Simulation summary

At the ωB97X-D3(BJ) level, gaseous SnH3(hmds)⁺ (doublet, cation of: (bis(trimethylsilyl)amido)trihydridotin) shows a Hirshfeld charge on the Sn atom of 0.55 e, a Hirshfeld charge on each lone H on the central Sn of -0.04 e, a Hirshfeld charge on the bis(trimethylsilyl)amido ligand of 0.59 e, a Hirshfeld spin population on the Sn atom of 0.02, a Hirshfeld spin population on each lone H on the central Sn of 0.01 and a Hirshfeld spin population on the bis(trimethylsilyl)amido ligand of 0.96.